Computed values

compound; space group; case; method; electron affinity χ [eV]
GaSBr; Pmmn; sheet, 1 layer; DFT-r2SCAN; 4.92